Calculated properties

formula  space group  theory  bulk modulus K [GPa]  experiment
Mg2Ti5C3  R-3m  DFT-r2SCAN  116  -
NdRhCu  Imma  DFT-r2SCAN  121  -
BaMg5Bi4  P-3m1  DFT-r2SCAN  38  -
Sc4GeS3  I4/mmm  DFT-r2SCAN  98  -
Lu3P2Se  P-3m1  DFT-r2SCAN  93  -
Ca2Pd2Bi  Fdd2  DFT-r2SCAN  59  -
RhPdSn  Pnma  DFT-r2SCAN  169  -
AgCuHgSnS4  I-4  DFT-r2SCAN  64  -
Gd3AlO6  Cmc21  DFT-r2SCAN  147  -
GaGeO3  Cc  DFT-r2SCAN  74  -
Hf2CN  P4/mmm  DFT-r2SCAN  266  -
Nb2Ga3  Fdd2  DFT-r2SCAN  157  -
Hf6IrSb2  P-62m  DFT-r2SCAN  138  -
Y4Ga2O9  P21/c  r²SCAN+rVV10  137  -
MgCdSe2  P-4m2  DFT-r2SCAN  50  -
tau-boride Ti3Co20B6  -  DFT-r2SCAN  238  -
LiAsTeO6  P-31c  DFT-r2SCAN  83  -
β-gallium oxyhydroxide  Pmn21  DFT-r2SCAN  153  -
ordered Ge0.75Si0.25  P-4m2  DFT-r2SCAN  78  -
TiFe14Si  Cmmm  DFT-r2SCAN  169  -
Y2PtSe  Cmcm  DFT-r2SCAN  90  -
hexagonal close-packed titanium  -  DFT-r2SCAN  118  bulk modulus 106 GPa (hcp)
La3ScO6  R-3  DFT-r2SCAN  130  -
Li3MgZn  R3m  DFT-r2SCAN  27  -